DFT results

formula & space group & case & method & remark & result \\
\hline
SiF4 adsorbed on Si(100)-(2×1), with one Cl on each dimer atom & - & coverage 0.85 per nm², intact & r2SCAN+rVV10 & - & shortest nonbonded distance from adsorbate Si to surface Cl 3.58 Å; largest change in Si-F bond length on adsorption 0.002 Å \\
the reaction Ti(NH3)F3* → Ti(NH2)F3* + H* on N/Ti-terminated TiN(100) & - & - & optB88-vdW//rev-vdW-DF2 & this method puts whole depositions too far uphill & reaction energy (each species adsorbed separately) -0.78 eV \\
gas-phase dissociative electron attachment e⁻ + n-C5H12 → nPr + C2H5⁻ & - & parent molecule: pentane & r2SCAN-D4//ωB97X-D3(BJ) & not checked against measurements & thermochemical threshold energy at 0 K 3.74 eV \\
cubic diamond (C) & - & As–vacancy pair (As$_\text{C}$–Va$_\text{C}$), charge 0, spin 1/2, about C2h symmetry, nucleus: C with 3 C at 1.51 to 1.54 Å and 1 As at 2.01 Å, with the most spin, mean of 4 alike & r2SCAN on HSE06 geometries & - & net spin on the atom (in its Voronoi cell) 0.150 electrons \\
gaseous RuOF2⁺ & - & quartet, cation of: difluorooxoruthenium & B2GP-PLYP-D3(BJ)//ωB97X-D3(BJ) & a ground state's spin is unsure & electronic energy of the doublet relative to the quartet 0.17 eV \\
Cu & Fm-3m & Pd on Cu's site at the intrinsic stacking fault on (111) & RPBE on r2SCAN geometries & not checked against measurements & segregation energy (on the site nearest the fault plane, negative if bound) 0.006 eV; segregation energy (on the lowest site near the fault, negative if bound) -0.003 eV \\
Cl substituting for Si at the coincidence interface of C54 TiSi2(001) with Si-terminated 3C-SiC(111) & - & one solute atom per 0.59 nm², matched at 3:7 surface cells, rotated by 10.7°, SiC strained by 1.6% and 1%, with a the shortest axis and c the longest & r2SCAN & not checked against measurements; an idealized interface, with no sites tried inside the SiC & free-surface segregation energy from a substitutional site in bulk TiSi2 (negative if bound) (solute on the TiSi2 fracture surface) -3.56 eV \\
gas-phase dissociative electron attachment e⁻ + NHtBu → NtBu⁻ + H & - & parent molecule: tert-butylaminyl radical & CCSD(T)//ωB97X-D3(BJ) & not checked against measurements & thermochemical threshold energy at 0 K 3.32 eV \\
a-Al$_{2}$O$_{3}$ on monolayer MoS$_{2}$ & - & O atom (bonded to 1 H at 0.96 Å and 2 Al at 1.82 to 1.88 Å; 0.5 Å from the defect's centre; 1.9 Å into the amorphous Al2O3 from the interface) at an O dangling bond (backed by two Al) with added H (charge 0; 1.7 Å into the amorphous Al2O3 from the interface) in a stack & PBEsol ΔSCF on HSE06+D3(BJ) geometries & atoms' shifts narrowly missed their lab check; one small model of the interface; includes a wider rearrangement of the stack & core-level O 1s binding-energy shift (relative to the same atom without the defect) -0.10 eV; initial-state part of the O 1s shift (relative to the same atom without the defect) -0.25 eV; final-state (screening) part of the O 1s shift (relative to the same atom without the defect) 0.15 eV \\
interstitial H near the Al$_{2}$O$_{3}$/GaN(0001) interface & - & 2.0 Å into the amorphous Al2O3 from interface 2, the N face, (000-1), of GaN against Al2O3, bonded to 1 O at charge +1, bonded to 2 Al at charge -1 & HSE06 & one site in one model; a metastable level; its depth differs with its charge; this method missed its lab check; includes rebonding & vertical level above valence band of GaN (charge 0 to -1) 3.38 eV; relaxation energy after the vertical transition (charge 0 to -1) 2.35 eV; mass-weighted displacement ΔQ between the charge states (0/-1) 9.8 amu^½ Å \\
cubic Sc2O3 & Ia-3 & interstitial Si & r2SCAN & the spin is unsure; a lower state may be missing & unpaired electrons (charge +4) 0.0; unpaired electrons (charge +2) 0.0; unpaired electrons (charge 0) 0.0; unpaired electrons (charge -1) 1; unpaired electrons (charge -2) 0.0; local moment on the Si atom (charge -1, in its PAW sphere) 0.04 μB \\
zinc-blende Si$_{0.5}$Ge$_{0.5}$ & - & P incorporated on the Ge sublattice neighboring a vacant Si site (P$_\text{Ge}$–Va$_\text{Si}$), an ordered alloy, charge 0, spin 1/2, about Cs symmetry & HSE06 & - & net spin on all the Ge atoms 0.70 electrons; net spin on all the P atoms 0.01 electrons; net spin on all the Si atoms 0.29 electrons \\